crystal	case	functional	remark	quadrupole coupling C_Q of ¹⁷O [MHz]
low-density amorphous InGaZnO4 (5.24 g/cm³)	O atom (bonded to 2 Ga and 1 Zn; 2.85 Å from the defect) at an O vacancy holding one H (charge -1; as H on metal; the missing O was bonded to 2 In and 2 Zn; nearest metals In at 1.5 Å, In at 2.1 Å, Zn at 2.5 Å, Zn at 2.6 Å and Ga at 3.9 Å)	LAK on r2SCAN geometries	such values missed their lab check; a learned potential made the glass; metals trap two of the electrons, and in HSE06 such forms are almost never as stable as charge +1	4.65